triclinic Mn₂WSe₄ (No. 1); r²SCAN; average phonon frequency of the Mn atoms: 192 1/cm; average phonon frequency of the W atoms: 135 1/cm; average phonon frequency of the Se atoms: 152 1/cm